First-principles data

1. Rb2H2Te in C2/c, no. 15: r2SCAN+rVV10 CBM effective mass 1.00 m_0
2. Fr2UI6 in Fm-3m: r2SCAN+U CBM effective mass 11.00 m_0
3. cesium silver phosphide Cs2AgP in Cmcm, no. 63: r2SCAN+rVV10 CBM effective mass 0.41 m_0
4. thallium metaborate (TlBO2) in P41, no. 76: r²SCAN CBM effective mass 1.20 m_0
5. scandium protactinium sulfide ScPaS3 in Cmcm, no. 63: r²SCAN CBM effective mass 4.00 m_0
6. cesium sodium cadmium chloride Cs3Na3CdCl8 in R-3m, no. 166: r2SCAN+rVV10 CBM effective mass 0.52 m_0
7. magnesium titanium nitride MgTiN2 in R-3m, no. 166: r²SCAN CBM effective mass 0.49 m_0
8. cesium potassium tin fluoride Cs2KSn2F7 in C2/m, no. 12: r²SCAN CBM effective mass 0.68 m_0
9. NaAlSi3O8 in Pc: r²SCAN CBM effective mass 0.51 m_0
10. cesium rubidium gold antimonide CsRb2Au3Sb2 in R-3m, no. 166: r2SCAN+rVV10 CBM effective mass 0.31 m_0
11. potassium sodium lead oxide KNa7Pb2O7 in P21/c, no. 14: r²SCAN CBM effective mass 1.10 m_0
12. SmDyS2I2 in Pmm2: r2SCAN+rVV10 CBM effective mass 0.96 m_0
13. C10H11N3O5 in P-1, no. 2: r2SCAN+rVV10 CBM effective mass 31.00 m_0
14. Th2S3-type titanium(III) oxide in Pnma, no. 62: r2SCAN+U CBM effective mass 3.30 m_0
15. bismuth niobium fluoride BiNbF10 in P-1, no. 2: r2SCAN+rVV10 CBM effective mass 2.10 m_0
16. cubic perovskite RbHgF3 in Pm-3m, no. 221: r²SCAN CBM effective mass 0.37 m_0